Calculated properties

With RPBE ΔSCF on r2SCAN+rVV10 geometries, we obtain for an N atom (bonded to 2 C and Mo) of intact adsorbed Mo(NtBu)2(NMe2)2 on uncovered (0001) face of ruthenium (adsorbate coverage of 0.63 per nm²) (remark: its lab check passed, but had no case like this; partly dissociated, with a bond stretched by over 18%) a binding energy of the N 1s photoemission line (zero at the Fermi level, calibrated using one measured line) of 397.79 eV.
With PBEsol on r2SCAN+rVV10 geometries, we obtain for W in place of Ti at the head-to-tail 90° domain wall on (101) in tetragonal PbTiO3 (charge +2, defect at (0.5, 0.5, 0.5) of the non-polar parent's cell, one defect per 89 Å² of wall) (remark: not checked against measurements; the periodic cell distorts the wall's potential step; uncorrected for its images' field, which can attract the wall) an energy of attraction between the defect and the domain wall (negative if they repel) of 0.086 eV and an absolute value of the defect energy difference between the two domains of 0.000 eV.
With r2SCAN-D4/SMD//B3LYP-D4, we obtain for the aqueous cleavage of the Cd-Te bond of Cd(OH)(H2O)2-TeH (a cluster model of CdTe) by H3PO4 (3 further explicit waters, etchant at 1 mol/L, a path on which the metal first binds the new group) (remark: this method missed its lab check; the metal has fewer neighbors than in many solids, so may react far more easily than its film; the metal may hold too few waters; ωB97M-V's barriers on metals are below measured ones) an activation free energy at 25 °C (largest rise from the reactants or any earlier minimum) of 59.3 kJ/mol and a log10 k (Eyring, per bond, k in s⁻¹, 25 °C, 1 M etchant) of 2.4.
With r2SCAN on HSE06 geometries, we obtain for a Te–O defect pair (Te_P–O_P) in GaP (charge +1, spin 1/2, about C1 symmetry, nucleus: Ga with 1 O at 1.95 Å, 2 P at 2.34 to 2.37 Å and 1 Te at 2.67 Å, 3.76 Å from the atom with the most spin) (remark: this charge is never the stable one) a spin density integrated over the atom's Voronoi cell of 0.033 electrons.
Calculations on a vacancy–S defect pair (V_N–S_N) in AlN (in the q = -2 charge state) with r²SCAN (remark: such values missed their lab check, which had only other elements) yield an Al 2p initial-state CLS (binding-energy scale, perfect-crystal reference) of one atom at a distance of 1.2 Å from the defect centre of -1.97 eV, a mean initial-state Al 2p binding energy shift of 2 atoms at 2.3 Å from the defect centre, relative to the pristine crystal of -1.52 eV, a mean initial-state Al 2p binding energy shift of 2 atoms at 2.7 Å from the defect centre, relative to the pristine crystal of -0.56 eV, an Al 2p initial-state CLS (binding-energy scale, perfect-crystal reference) of one atom at a distance of 3.2 Å from the defect centre of -1.64 eV, an Al 2p initial-state CLS (binding-energy scale, perfect-crystal reference) of one atom at a distance of 3.3 Å from the defect centre of -1.10 eV and an Al 2p initial-state CLS (binding-energy scale, perfect-crystal reference) of one atom at a distance of 3.4 Å from the defect centre of -0.74 eV.
With r²SCAN, we obtain for an Y–C defect pair (Y_Hf–C_O) in ferroelectric orthorhombic HfO₂ (lowest-energy structure taken separately for each charge) (remark: the supercell may bias an open shell's anisotropy; not checked against measurements) a lowest eigenvalue of the elastic dipole tensor in charge state 0 (positive for lattice expansion) of 0.3 eV, a P_2 (q = 0), elastic dipole tensor eigenvalue with P_1 ≤ P_2 ≤ P_3 (positive for expansion) of 16.6 eV and a P_1 in the 0 charge state (elastic dipole principal values ordered P_1 ≥ P_2 ≥ P_3, positive for dilatation of the crystal) of 24.1 eV.
With GGA-PBEsol, we obtain for the band of the Ga-O stretch of OH bonded to Ga (3 modes per cell) at the reacting site after the step O-H* + SiMe3(NMe2) → O-SiMe3* + HNMe2 on OH/H-terminated GaAs(110) (one OH on each surface Ga, one H on each surface As) (supercell cross-section 1.4 nm²) (remark: not checked against measurements; the product may have lower forms; rough, from few k-points) an in-plane IR intensity per cell (x + y) of 160 km/mol.
With r2SCAN+rVV10, we obtain for the reaction Si-Si + CH3OH → Si-OCH3 + H-Si of one molecule with one Si-Si bond in hydrogenated a-Si containing 10 atomic percent hydrogen (represented by H₁₂Si₁₀₈) (at one reaction site screened for a low transition-state energy, with a 2.47 Å bond, first shell of attacked Si: 4 Si, of leaving Si: 4 Si at 102°, 104° and 135° from that bond) (remark: a learned potential made the glass) a calculated zone-center band gap of the bare supercell before adding the molecule of 1.17 eV, a calculated supercell band gap at Γ with the unreacted molecule nearby of 1.08 eV and a calculated Γ-point band gap of the product supercell of 1.18 eV.